Crystal	Symmetry	Case	Functional	Remark	Result
In3SbS6 (010) surface	P21/m, no. 11	slab thickness = 7.7 Å	r2SCAN	-	surface energy γ 0.32 J/m^2
francium iron fluoride (Fr3FeF6)	Fm-3m, no. 225	(110)-oriented surface, slab thickness = 10.1 Å	HSE06	-	mean NN distance 2.278 Å; vertical distance between the film's topmost and bottommost nuclei 9.164 Å; minimum distance between any two atoms 1.909 Å
SnGe2Si5	I-42m	Al substituting for Si (next to 4 Si), 1 in 25	HSE06	doubtful: it includes the strain energy of another functional's geometry	energy of substitution 1.02 eV
IrCo2NiGa4	R-3m	(11-20) surface, 8.2 Å film	PBEsol	-	work function φ 4.97 eV
H2NiSeO5	C2/c	-	PBEsol+DMFT	-	largest persistent d-electron local moment in the paramagnet 1.872 Bohr magnetons; largest instantaneous d-shell magnetic moment 1.908 Bohr magnetons
magnesium mercury telluride (MgHg4Te5)	R3m, no. 160	(010)-oriented surface, slab thickness = 9.2 Å	SevenNet-l3i5 (machine-learned potential)	-	surface energy γ 0.12 J/m^2
Zr4CuC2N	R-3m	-	MACE-MPA-0 (machine-learned potential)	-	lowest Γ-point phonon frequency excluding acoustic modes (imaginary reported as negative) 85.50 cm-1
Sr-Pd-Al compound Sr2PdAl	R3m, no. 160	(11-20)-oriented surface, slab thickness = 8.7 Å	PBEsol	-	work function φ 3.05 eV
Sc3SeS2	Immm, no. 71	V_Se (q = 0) defect, 30 atoms per supercell, pure elements as reference	PBEsol	-	formation enthalpy 3.31 eV
indium bismuth telluride (In4BiTe2)	I41/amd, no. 141	Cl_Te defect, 1 out of 8	WC	doubtful: it includes the strain energy of another functional's geometry	energy of substitution -0.59 eV
ScPtZn	P-62m	-	r2SCAN	-	formation energy -0.99 eV atom⁻¹
H2MnAsO5	C2/c	neutral As-on-Mn antisite, 36-atom cell	LDA	not the ground state	calculated widest band gap in the vicinity of the Fermi level 0.744 eV; calculated energy separation between the highest filled and lowest empty states 0.744 eV
Mo-V-Co compound Mo2V3Co	R-3m, no. 166	-	PBEsol	-	Debye temperature Θ_D from the average sound velocity 430.1 K
SrCa3Mg4	P4/mmm	Zr substituting for Ca (site 1 of 3), 16.7% Zr	HSE06	-	electronic DOS in a window of about ±0.4 eV centered on the Fermi energy 0.655 states/eV per atom
BaLaAl2Ge2	P-3m1	(11-20) surface, 6.4 Å film	r2SCAN	-	surface energy γ 0.91 J/m^2
magnesium cadmium zinc oxide (Mg2CdZnO4)	I-42m, no. 121	Ag_Cd defect, 1 out of 8	PBEsol	-	net magnetic moment of the simulation cell (spin only) 1 Bohr magnetons; largest local magnetic moment (spin contribution) 0.281 Bohr magnetons
CsCl-type ScZn	-	Ga_Zn defect, 1 out of 16	SCAN+rVV10	-	electronic DOS in a window of about ±0.4 eV centered on the Fermi energy 0.721 states/eV per atom
Mn-Pt-Zn compound MnPt6Zn5	Cmmm, no. 65	(010)-oriented surface, slab thickness = 12.0 Å	r2SCAN	not the ground state	surface energy γ 1.77 J/m^2
iron cobalt nickel selenide (FeCo2NiSe6)	R3, no. 146	Mg_Co defect (site 2 of 2), 1 out of 6	PBEsol	-	electronic DOS in a window of about ±0.4 eV centered on the Fermi energy 0.689 states/eV per atom; spin polarization P close to the Fermi level -5.11 %; net magnetic moment of the simulation cell (spin only) 2.198 Bohr magnetons; largest local magnetic moment (spin contribution) 1.466 Bohr magnetons
Ta-Nb-Ru compound TaNb6Ru7	C2/m, no. 12	-	PBEsol	-	K_0 255 GPa
scandium carbide (Sc5C)	R-3m, no. 166	-	PBEsol	without LO-TO splitting	highest optical phonon frequency at Γ 496 cm-1
Nb2CN	P-6m2	neutral C-on-N antisite, 32-atom cell	r2SCAN	-	electronic DOS in a window of about ±0.4 eV centered on the Fermi energy 0.402 states/eV per atom
Ti-Nb-W-Al compound TiNb2WAl12	Cmm2, no. 35	V_Al (q = 0) defect (next to 8 Al, 3 Nb and 1 W), 48-atom simulation cell	r²SCAN-L	-	electronic DOS in a window of about ±0.4 eV centered on the Fermi energy 0.283 states/eV per atom
HfSeH2	R3m, no. 160	V_H (q = 0) defect (site 1 of 2), 32-atom simulation cell	BLYP	doubtful	net magnetic moment of the simulation cell (spin only) 0.376 Bohr magnetons; largest local magnetic moment (spin contribution) 0.054 Bohr magnetons
Mg3Ir2Cu	Cmmm	-	PET-MAD-S 1.6 (machine-learned potential)	-	shear modulus (VRH average) 67.58 GPa; Hill Young's modulus E_H 170.1 GPa; VRH Poisson's ratio 0.258; longitudinal sound speed in the polycrystalline material 4.602 km/s; isotropic aggregate V_S 2.627 km/s; Debye temperature Θ_D from the average sound velocity 354.6 K
TaPt2	Pnma	(001) surface, 17.0 Å film	PBEsol	-	work function φ 4.24 eV
RbPt2Se2S	C2/m, no. 12	-	HSE06	-	crystal density 6.978 g cm⁻³; mean NN distance 2.581 Å; a-axis length 12.47 Å; unit cell dimension b 7.392 Å; lattice constant c 7.838 Å; angle between the a and c axes of the conventional cell 118.7 deg
Sc-Ag-Zn-Al compound Sc4AgZn2Al	R-3m, no. 166	V_Zn (q = 0) defect, 32-atom simulation cell	r2SCAN	-	electronic DOS in a window of about ±0.4 eV centered on the Fermi energy 0.744 states/eV per atom
AgAuHgO4	P-1	-	HSE06	doubtful: it includes the strain energy of another functional's geometry	excess enthalpy over a mechanical mixture of I41/a Ag2HgO4 and I41/a Au2HgO4 -3.608 meV/atom
hafnium digermanide (100) surface	Cmcm, no. 63	slab thickness = 5.7 Å	HSE06	doubtful: it includes the strain energy of another functional's geometry	surface energy γ 1.84 J/m^2
α-quartz germania	-	Cd_Ge defect, 1 out of 9	mBEEF	doubtful: it includes the strain energy of another functional's geometry	energy of substitution 6.70 eV
barium ruthenium vanadium oxide (BaRuV2O8)	P-3m1, no. 164	-	vdW-DF-cx	-	electronic DOS in a window of about ±0.4 eV centered on the Fermi energy 0.320 states/eV per atom; spin polarization P close to the Fermi level -57.76 %; largest local magnetic moment (spin contribution) 1.195 Bohr magnetons